Simulation summary

* EuCuIn₄(112) surface in No. 63, outermost layer In, subsurface Cu: DFT (r2SCAN) tensile surface stress averaged over directions 1.2 N/m
* LiMo₂SbO₈(10-1) surface in No. 15, outermost layer 2 O, subsurface O: DFT (r2SCAN) tensile surface stress averaged over directions -0.3 N/m
* ordered In₀.₇₅Ga₀.₂₅Sb(101) surface in No. 121, outermost layer a half layer of In, subsurface Sb: r2SCAN+rVV10 tensile surface stress averaged over directions 1.7 N/m
* BaAu₂Se₂(103) surface in No. 141, outermost layer a half layer of Au, subsurface Se: r2SCAN+rVV10 tensile surface stress averaged over directions 0.7 N/m